DFT results

Sr2ZnO2Br2 (C2/m), +1% biaxial strain in the (100) plane, other dimensions held by HSE06+BSE -> RI at 589 nm (incl. excitons) 2.048
tetragonal HfCa4Ba2O8 (No. 139) by HSE06+BSE -> RI at 589 nm (incl. excitons) 1.991
m-ZrO2, under 15 GPa by HSE06+BSE -> RI at 589 nm (incl. excitons) 2.341; vs expt.: ZrO2 (baddeleyite, P21/c) at ambient pressure: refractive index = 2.19 (at 589 nm, single value)
4H-SiC, -3.6% (0001) biaxial strain by HSE06+BSE -> RI at 589 nm (incl. excitons) 2.621; vs expt.: unstrained SiC (4H, P63mc): refractive index = 2.6 (300 K, approximate, below the gap and above infrared absorption bands)
periclase (MgO), shear strain of +4.5% between the [001] and [110] directions by HSE06+BSE -> RI at 589 nm (incl. excitons) 1.853; vs expt.: unstrained MgO (Fm-3m): refractive index = 1.66 (at 4300 nm, 298 K)
trigonal Mg2BaS3 (No. 164) by HSE06+BSE -> RI at 589 nm (incl. excitons) 2.575
rhombohedral perovskite GaLaO3, +1.2% axial strain in the [1-100] direction by HSE06+BSE -> RI at 589 nm (incl. excitons) 2.186
tetragonal AlN (No. 136) by HSE06+BSE -> RI at 589 nm (incl. excitons) 2.239; vs expt.: AlN (P63mc): refractive index = 2.15 (at 413.3 nm)
Rb2Cd2F4BrCl (I4mm), at 2 GPa by HSE06+BSE -> RI at 589 nm (incl. excitons) 1.788
trigonal PbClI (No. 156), in the CaClI lattice by HSE06+BSE -> RI at 589 nm (incl. excitons) 2.724
rhombohedral PdSrH6 (No. 166) by HSE06+BSE -> RI at 589 nm (incl. excitons) 2.666
trigonal HfLaSbO6 (No. 149) by HSE06+BSE -> RI at 589 nm (incl. excitons) 2.022
hexagonal SrBa2Cl6 (No. 189), shear strain of +1.5% between the [1-100] and [0001] directions by HSE06+BSE -> RI at 589 nm (incl. excitons) 1.963
tetragonal CdZnMg2O4 (No. 82) by HSE06+BSE -> RI at 589 nm (incl. excitons) 2.086
trigonal Mg2CaPAs (No. 156) by G0W0+BSE -> RI at 589 nm (incl. excitons) 3.059
monoclinic KHS (No. 11), -1.2% (001) biaxial strain by HSE06+BSE -> RI at 589 nm (incl. excitons) 1.952